Simulation summary

monoclinic YSr2Tl3O8 (No. 11)
functional: r²SCAN
elastic shear modulus: 48 GPa
tensile modulus: 126 GPa